Q: What does AMSET (on r2SCAN's bands) give for CaIn2P2 (P63/mmc, no. 194) (light: sun, lifetime: 1, gap: HSE06, bands: semilocal)?
A: The electron mobility (μ_e) of the cell's absorber is 253.5 cm²/(V s) and the μ_p in the cell is 329.0 cm²/(V s).

Q: What does AMSET (on r2SCAN's bands) give for Mg3ZnO4 (Pm-3m, no. 221) (light: 220, lifetime: 1, gap: HSE06, bands: semilocal)?
A: The electron mobility (μ_e) of the cell's absorber is 247.5 cm²/(V s) and the μ_p in the cell is 50.0 cm²/(V s).